| Crystal | Symmetry | Case | Theory | Result |
|---|---|---|---|---|
| Lu5Sn3O | Fmmm | neutral O vacancy, 36-atom cell, from the pure elements | r2SCAN | defect formation enthalpy ΔH$_{f}$ 6.66 eV |
| Ca4Ga2Al | R-3m | (10-11) surface, 13.1 Å film | r2SCAN | mean nearest-neighbour (NN) spacing 3.072 angstrom; slab thickness between the outermost nuclei 12.14 angstrom; smallest interatomic separation 2.955 angstrom |
| orthorhombic SnZn$_{5}$Ca$_{3}$Li$_{3}$ | Imm2, orthorhombic | - | PBEsol | calculated energy band gap 0.00 eV |
| Pd4P | I41/a | (110) surface, 5.4 Å film | r2SCAN | mean nearest-neighbour (NN) spacing 2.300 angstrom; slab thickness between the outermost nuclei 4.089 angstrom; smallest interatomic separation 2.275 angstrom |
| tetragonal Ir$_{2}$Nb$_{2}$Ca | I4/mmm, tetragonal | neutral $\mathrm{V_{Ir}}$, vs. pure elements, 25 atoms/cell | r2SCAN | defect formation enthalpy ΔH$_{f}$ 4.61 eV |
| orthorhombic Al$_{2}$AuMg$_{8}$(001) slab | Immm, orthorhombic | t$_{film}$ = 14.3 Å | MACE-MPA-0 (machine-learned potential) | surface energy σ 0.67 J/m² |
| cubic ordered Li$_{2}$Te$_{0.25}$S$_{0.75}$ | Pm$\bar{3}$m, cubic | - | HSE06+D3(BJ) | calculated maximum bandgap in the neighbourhood of the Fermi energy 3.368 eV; calculated HOMO-LUMO gap 3.368 eV |
| hexagonal CuZr$_{6}$Te$_{2}$ | P$\bar{6}$2m, hexagonal | - | optB88-vdW | calculated energy band gap 0.00 eV |